First-principles data

crystal & space group & functional & result \\
\hline
C14H10FNO2 & P21 & r2SCAN with spin–orbit coupling & spin-splitting energy ΔE (VB) 0.00 meV; spin splitting Δ_CB 0.00 meV \\
Tl2CeAg2Te4 & C2/m & r2SCAN with spin–orbit coupling & spin-splitting energy ΔE (VB) 0.00 meV; valence-band spin-splitting coefficient α 0.00 eV Å; spin splitting Δ_CB 0.00 meV; linear spin-splitting coefficient of the conduction band 0.00 eV Å \\
KTlZrS3 & P21/m & r2SCAN with spin–orbit coupling & spin-splitting energy ΔE (VB) 0.00 meV; valence-band spin-splitting coefficient α 0.00 eV Å; spin splitting Δ_CB 0.00 meV; linear spin-splitting coefficient of the conduction band 0.00 eV Å \\
TlZnSbF6 & P3 & r2SCAN with spin–orbit coupling & spin-splitting energy ΔE (VB) 5 meV; spin splitting Δ_CB 130 meV \\
In2(N2H6)F8·2H2O & P-1 & r2SCAN with spin–orbit coupling & spin-splitting energy ΔE (VB) 0.00 meV; valence-band spin-splitting coefficient α 0.00 eV Å; spin splitting Δ_CB 0.00 meV; linear spin-splitting coefficient of the conduction band 0.00 eV Å \\
TlInGa2Cl8 & P-3 & r2SCAN with spin–orbit coupling & spin-splitting energy ΔE (VB) 0.00 meV; valence-band spin-splitting coefficient α 0.00 eV Å; spin splitting Δ_CB 0.00 meV; linear spin-splitting coefficient of the conduction band 0.00 eV Å \\
CsAuF4 & Immm & r2SCAN with spin–orbit coupling & spin-splitting energy ΔE (VB) 0.00 meV; valence-band spin-splitting coefficient α 0.00 eV Å; spin splitting Δ_CB 0.00 meV; linear spin-splitting coefficient of the conduction band 0.00 eV Å \\
ScNb3(PO4)6 & R3 & r2SCAN with spin–orbit coupling & spin-splitting energy ΔE (VB) 0.00 meV; valence-band spin-splitting coefficient α 0.06 eV Å; spin splitting Δ_CB 27 meV \\
RbNbOCl4 & C2 & r2SCAN with spin–orbit coupling & spin-splitting energy ΔE (VB) 8 meV; spin splitting Δ_CB 0.00 meV \\
K2SrGeCl6 & R3 & r2SCAN with spin–orbit coupling & spin-splitting energy ΔE (VB) 0.00 meV; spin splitting Δ_CB 28 meV; linear spin-splitting coefficient of the conduction band 0.22 eV Å \\
Na2NiSe2 & Cmc21 & r2SCAN with spin–orbit coupling & spin-splitting energy ΔE (VB) 0.00 meV; spin splitting Δ_CB 2 meV \\
InSBr & P21/c & r2SCAN with spin–orbit coupling & spin-splitting energy ΔE (VB) 0.00 meV; valence-band spin-splitting coefficient α 0.00 eV Å; spin splitting Δ_CB 0.00 meV; linear spin-splitting coefficient of the conduction band 0.00 eV Å \\
TlHgAuS2 & P2/c & r2SCAN with spin–orbit coupling & spin-splitting energy ΔE (VB) 0.00 meV; valence-band spin-splitting coefficient α 0.00 eV Å; spin splitting Δ_CB 0.00 meV; linear spin-splitting coefficient of the conduction band 0.00 eV Å \\
Zr2CoIrSb2 & Pm & r2SCAN with spin–orbit coupling & spin-splitting energy ΔE (VB) 0.00 meV; spin splitting Δ_CB 15 meV; linear spin-splitting coefficient of the conduction band 0.14 eV Å \\
CsTl2Sb2Cl9 & P-3m1 & r2SCAN with spin–orbit coupling & spin-splitting energy ΔE (VB) 0.00 meV; valence-band spin-splitting coefficient α 0.00 eV Å; spin splitting Δ_CB 0.00 meV; linear spin-splitting coefficient of the conduction band 0.00 eV Å \\
La3AuSnSe7 & P63 & r2SCAN with spin–orbit coupling & spin-splitting energy ΔE (VB) 94 meV; valence-band spin-splitting coefficient α 0.31 eV Å; spin splitting Δ_CB 5 meV \\